Simulation summary

r²SCAN gives LiSrB9O15 (space group R3c) a mean atoms-in-molecules (AIM) basin volume for Li of 3.4 Å³, a mean atoms-in-molecules (AIM) basin volume for Sr of 18.4 Å³, a mean atoms-in-molecules (AIM) basin volume for B of 1.5 Å³ and a mean atoms-in-molecules (AIM) basin volume for O of 16.4 Å³.
r2SCAN+rVV10 gives C19H14FeNO3Re (space group P-1, #2) a magnitude of e²qQ/h at the Re site of 490 MHz, a highest-frequency Re NQR line of 144 MHz, a Vzz(Fe) of 11.8 ×10²¹ V/m² and an asymmetry parameter η of the Fe EFG tensor of 0.11.
r2SCAN shifted to the HSE06 gap gives Rb2HfSi2O7 (space group P2_1/m, #11) a direct absorption edge (α = 1 μm⁻¹) of 7.10 eV, a calculated energy difference ΔE (absorption onset minus band gap) of 0.59 eV, a direct absorption edge (α = 10 μm⁻¹) of 7.53 eV, an α at 589 nm (direct transitions only) of 0.00 per μm and a theoretical maximum power conversion efficiency of a 0.5 μm thick solar cell from direct absorption of 0.0 %.
r²SCAN gives Eu2Re6S11 (space group R-3c, #167) a local magnetic moment on Eu of 6.86 μB.
r2SCAN+rVV10 gives Ba2Ca3Sb4 (space group P2_1/c, #14) a mean atoms-in-molecules (AIM) charge on Ba of 1.25 e, a mean atoms-in-molecules (AIM) charge on Ca of 1.38 e and a mean atoms-in-molecules (AIM) charge on Sb of -1.66 e.
r²SCAN gives Sr6Ta2O11 (space group P1, #1) a mean atoms-in-molecules (AIM) basin volume for Sr of 16.9 Å³, a mean atoms-in-molecules (AIM) basin volume for Ta of 9.8 Å³ and a mean atoms-in-molecules (AIM) basin volume for O of 15.6 Å³.
HSE06 gives LiAc2USe6 (space group R3, #146) a calculated smallest direct gap of 2.33 eV.
r²SCAN predicts that YHf3Rh4 (space group R-3m, #166) has a C11 of 240 GPa, a C12 of 125 GPa, a C13 of 94.9 GPa, a C33 of 116 GPa, a C44 of 50.2 GPa and a C14 of 3.4 GPa.